{"compound": "bare α-Al2O3(0001)", "system": "ordered monolayer of the sulfonic acid C6H6O3S (R-SO3H → RSO3* + H*, R = phenyl, H* on a surface anion)", "method": "r2SCAN+rVV10 on rev-vdW-DF2 geometries", "remark": "not checked against measurements; a small difference, which magnifies errors", "energy change per molecule added on taking the packing density from 2.56 to 3.41 per nm² (negative if energy is released) [eV]": -2.5}
{"compound": "bare Ru(0001) substrate", "system": "ordered monolayer of the sulfonic acid C12H26O3S (R-SO3H → RSO3* + ½ H2, R = dodecyl)", "method": "rev-vdW-DF2", "remark": "not checked against measurements; a small difference, which magnifies errors", "energy change per molecule added on taking the packing density from 3.17 to 3.97 per nm² (negative if energy is released) [eV]": -3.0, "energy change per molecule added on taking the packing density from 3.97 to 4.54 per nm² (negative if energy is released) [eV]": -3.2}
{"compound": "clean tungsten (110) surface", "system": "inhibitor layer of butanal (bound by butanal → C4H7O* + ½ H2), 1.48 nm² of surface per supercell", "method": "optB88-vdW//r2SCAN+rVV10", "remark": "r2SCAN+rVV10 missed its lab check on layers' densities and losses", "ΔE per molecule added, θ = 0 → 0.7 nm⁻² [eV]": -1.99, "ΔE per molecule added, θ = 0.7 → 1.3 nm⁻² [eV]": -1.99, "ΔE per molecule added, θ = 1.3 → 2 nm⁻² [eV]": -2.12, "ΔE per molecule added, θ = 2 → 2.7 nm⁻² [eV]": -1.82, "ΔE per molecule added, θ = 2.7 → 3.4 nm⁻² [eV]": -1.56, "ΔE per molecule added, θ = 3.4 → 4 nm⁻² [eV]": -1.69}
{"compound": "bare (100)-oriented TiN surface", "system": "ordered monolayer of the phosphonic acid C8H19O3P (R-PO(OH)2 → RPO3H* + ½ H2, R = octyl)", "method": "rev-vdW-DF2", "remark": "not checked against measurements; a small difference, which magnifies errors", "energy change per molecule added on taking the packing density from 3.20 to 3.74 per nm² (negative if energy is released) [eV]": -4.0, "energy change per molecule added on taking the packing density from 3.74 to 4.48 per nm² (negative if energy is released) [eV]": -3.7}
{"compound": "amorphous SiO2 with 4.1 OH per nm²", "system": "inhibitor layer of FC6H4NH2 (bound by FC6H4NH2 + OH* → C6H5NF* + H2O), 1.45 nm² cell", "method": "HSE06-D3(BJ)//r2SCAN+rVV10", "remark": "r2SCAN+rVV10 missed its lab check on layers' densities and losses; one patch of a glass that a learned potential made; the full layer is unfavourable at 200 °C and 100 Pa; the slab has a lower form; this layer may not form", "ΔE per molecule added, θ = 2.8 → 3.4 nm⁻² [eV]": 0.19, "ΔE per molecule added, θ = 3.4 → 4.1 nm⁻² [eV]": 0.85}
{"compound": "clean copper (111) surface", "system": "inhibitor layer of 1-hexyne (bound by BuCCH → C6H9* + ½ H2), 1.48 nm² of surface per supercell", "method": "r2SCAN+rVV10", "remark": "this method missed its lab check on layers' densities and losses", "ΔE per molecule added, θ = 4 → 4.7 nm⁻² [eV]": -0.90, "ΔE per molecule added, θ = 4.7 → 5.4 nm⁻² [eV]": -0.98, "ΔE per molecule added, θ = 5.4 → 6.1 nm⁻² [eV]": -1.42, "ΔE per molecule added, θ = 6.1 → 6.7 nm⁻² [eV]": 0.71}
{"compound": "pristine m-HfO2(-111)", "system": "ordered monolayer of the thiol C6HF5S (R-SH → RS* + H*, R = pentafluorophenyl, H* on a surface anion)", "method": "optB88-vdW on rev-vdW-DF2 geometries", "remark": "not checked against measurements; a small difference, which magnifies errors", "energy change per molecule added on taking the packing density from 2.29 to 3.44 per nm² (negative if energy is released) [eV]": -0.9}